Calculated properties

| Compound | Symmetry | Method | a [Å] | Cell parameter along the c axis [Å] | Calculated density [g/cm3] | avg. NN distance r_NN [Å] |
|---|---|---|---|---|---|---|
| La2SiZn | P4/mmm, #123 | PBEsol | 5.046 | 3.856 | 6.278 | 3.175 |